According to PBE+D3(BJ), Sr3Co2O5Cl2 in I4/mmm (remark: doubtful) has a maximum spin magnetic moment on a single atom of 1.268 Bohr magnetons.